Bi3SbTe4S2 (Pm) was studied in r²SCAN+D3(BJ), where its E_f equals -0.32 eV/atom.
Within HSE06 hybrid DFT, Nb2Se5 (C2/c) is found to have an E_f of -0.60 eV/atom.